DFT results

- R-3m Bi2Te2S(0001) on F-43m GaP(110): r2SCAN+rVV10 work of separation 0.28 J/m², shortest distance across 3.24 Å, interface dipole -0.33 eV
- interface between Cu<sub>3</sub>Se<sub>2</sub> and diamond(111): r2SCAN with HSE06 band edges (remark: this method failed its lab check) electron barrier 3.92 eV, hole barrier 1.37 eV
- amorphous Hf<sub>0.7</sub>Lu<sub>0.3</sub>O<sub>1.85</sub> on top of Si: dielectric-dependent PBE0 (remark: a learned potential made the glass; this method failed its lab check) theoretical insulator gap 6.101 eV
- tetragonal HfO<sub>2</sub>(001)/orthorhombic Sr<sub>3</sub>GeO(010) stack: r2SCAN+rVV10 shortest distance across 1.97 Å, interface dipole 1.21 eV
- interface between NiSi and CdTe(001): r2SCAN with HSE06 band edges (remark: this method failed a lab check: a barrier's change between two contacts on one III–V crystal; this method failed a lab check: a barrier's change between two nitrides or other such compounds on Si or Ge) electron barrier 0.51 eV, hole barrier 0.73 eV
- interface between ZrCu<sub>5</sub> and AlGaAs<sub>2</sub>(001): r2SCAN interface energy 0.47 J/m²
- interface between Gd<sub>5</sub>Si<sub>3</sub> and α-Ga<sub>2</sub>O<sub>3</sub>(0001): r2SCAN with HSE06 band edges (remark: this method failed its lab check; 4f levels left out) electron barrier -0.35 eV, hole barrier 4.97 eV
- Fm-3m Ag(100) on Pm-3m Ti3AlN(100): r2SCAN+rVV10 work of separation 2.93 J/m², shortest distance across 2.82 Å, contact potential 0.24 eV